At the r²SCAN with the coupling to phonons level, cubic terbium monosulfide (Fm-3m, #225) shows an electronic specific heat coefficient γ calculated with r2SCAN of 3.40 mJ/(mol K²).

At the r²SCAN with the coupling to phonons level, cubic Ba2 H6 Pt1 (Fm-3m, #225) shows an electronic specific heat coefficient γ calculated with r2SCAN of 9.78 mJ/(mol K²).